According to HSE, a Li_Mg center in B1 MgO (defect charge of -1) has a nearest-neighbor Li–O distance (6 O atoms) of 2.15 angstrom and a longitudinal force constant ΦL(Li–O) for the 6 O atoms nearest to Li of -0.7 eV/Å². According to GGA-PBEsol, Li on Hf's site in monoclinic HfO2 (P21/c) (charge -3) has a Li–O distance (7th nearest O atom) of 2.56 angstrom.